Calculated properties

magnesium zirconium titanium oxide (Mg₂ZrTiO₆) (C2/m, no. 12)
functional: SevenNet-0 (machine-learned potential)
remark: without LO-TO splitting
maximum zone-center phonon frequency (no LO-TO splitting): 762 cm^-1

Zn₂SnSeS₃ (Cm, no. 8)
functional: DFT (r2SCAN)
m_h* (harmonic average over directions): 0.448 m_0
highest Γ-point phonon frequency of the simulation cell: 343.2 cm^-1
ΔH_mix relative to Zn₂SnSe₄ (I4̄2m) and Zn₂SnS₄ (I4̄2m): 3.022 meV/atom

Cu2InAlTe4 (I-4)
functional: DFT (PBEsol)
remark: without LO-TO splitting
maximum zone-center phonon frequency (no LO-TO splitting): 296 cm^-1

potassium sodium cadmium selenide (KNaCdSe₂) (I4̄m2, no. 119)
functional: DFT (PBEsol)
remark: without LO-TO splitting
maximum zone-center phonon frequency (no LO-TO splitting): 246 cm^-1

calcium palladium phosphide (CaPdP) (P6₃/mmc, no. 194)
functional: DFT (r2SCAN)
intrinsic resistivity at 300 K: 30.5 micro-ohm cm

LaGaOSe₂ (Pca2₁, no. 29)
functional: DFT (LDA)
remark: doubtful: it includes the strain energy of another functional's geometry
formation energy from the elements: -1.91 eV per atom

hafnium nickel silicide (HfNi₂Si₂) (Fmmm, no. 69)
functional: DFT (r2SCAN)
unit-cell parameter a: 5.265 angstrom
unit-cell parameter b: 5.269 angstrom
cell parameter along the c axis: 9.618 angstrom
calculated density: 8.763 g/cm3
average nearest-neighbor distance: 2.371 angstrom
mean interatomic distance between hafnium and its 16 nearest neighbouring atoms: 2.958 angstrom

cubic perovskite strontium ferrate(IV) (Pm3̄m, no. 221), +3% uniaxial deformation along [001]
functional: LDA+U
volume: 11.1 Å³ per atom

Ta₂MnFeRu₄ intermetallic (I4/mmm, no. 139)
functional: HSE12s
magnetic moment per atom: 1.15 Bohr magnetons per atom

WMoS₃Se (P3m1, no. 156)
functional: PBEsol on HSE06 bands with spin–orbit coupling
directionally averaged electron mobility at 300 K: 234.1 cm2/V·s
in-plane (basal) electron mobility at 300 K: 351.1 cm2/V·s
electron mobility along the c axis at 300 K: 0.053 cm2/V·s
hole mobility μ_h at 300 K (averaged over directions): 334.4 cm2/V·s
μ_h,ab (300 K): 405.2 cm2/V·s
hole mobility parallel to c at T = 300 K: 192.8 cm2/V·s

barium strontium gallium oxide (BaSr₂GaO) (P4/mmm, no. 123)
functional: SOGGA
elastic stiffness constant C33: 79.08 GPa
elastic stiffness constant C44: 26.58 GPa
ν (Hill average): 0.245
longitudinal wave velocity of the polycrystalline aggregate: 3.929 km/s
transverse elastic wave velocity in the polycrystal: 2.284 km/s
Debye temperature from elastic wave velocities: 250.3 K

Ta₂W₃Mn intermetallic (R3̄m, no. 166)
functional: DFT (PBEsol)
minimum optical phonon frequency ω_min at the Γ point (imaginary modes negative): 113.9 cm^-1